Simulation summary

1. SrNp2F11 [Ibam]: r2SCAN+U size of the spin moment per neptunium atom with spin-orbit interaction included 2.03 Bohr magnetons, net spin moment μ_S from a spin-orbit calculation 4.70 μB per formula unit